Computed values

* Ag3AsSe4 (P-43m): SevenNet-l3i5 (machine-learned potential) cell volume per atom 27.1 A^3/atom